DFT results

Within r2SCAN+rVV10 with HSE06 band edges, Ti on W's site in 2H-WSe2 (P63/mmc) (remark: less sure for a partly filled d or f shell; a lower state may be missing; this method missed its lab check) is found to have a charge-state transition level (0/-) referenced to the VBM of 0.35 eV and a charge-state transition level (0/-) under the CBM of 1.16 eV.